Simulation summary

With r2SCAN+rVV10//rev-vdW-DF2, we obtain for Al(CH3)2Cl* dissociation to Al(CH3)2* and Cl* on the Al/Ir-terminated IrAl(110) surface at a preadsorbed PF3 coverage of 2.9 nm⁻² (supercell area of 1.02 nm²) (remark: the same calculation in rev-vdW-DF2 missed its lab check on clean surfaces' barriers; no saddle was found on the path; the clean surface's value is doubtful) an E_top − E_top(clean surface) for the proposed reaction path, both vs. gas phase of 0.15 eV.
With RPBE//rev-vdW-DF2, we obtain for the reaction NiCp(NO)* → Ni(Cp)* + NO* on Ni-terminated δ-Ni2Si(100) (axes b < a < c) precovered with 4.8 I per nm² (supercell area of 1.05 nm²) (remark: no saddle was found on the path; it binds differently on the clean surface) an E_top − E_top(clean surface) for the proposed reaction path, both vs. gas phase of 1.82 eV.
Calculations on the reaction Ru(EtCp)(dmpd)* → Ru(dmpd)* + (EtCp)* on Ru(10-15) precovered with 5.9 CO per nm² (1.69 nm² cell, dmpd: 2,4-dimethylpentadienyl) with optB88-vdW//rev-vdW-DF2 (remark: the same calculation in rev-vdW-DF2 missed its lab check on clean surfaces' barriers; no saddle was found on the path; the clean surface's value is doubtful; it binds differently on the clean surface) yield an E_top − E_top(clean surface) for the proposed reaction path, both vs. gas phase of 0.50 eV.